Simulation summary

Compound; Space group; Method; Result
ZnCuIn4O8; F-43m; BLYP; ΔHf -1.37 eV per atom
CaCdFe₅Zn₅; P3m1; r2SCAN; total magnetic moment per atom 1.01 Bohr magnetons per atom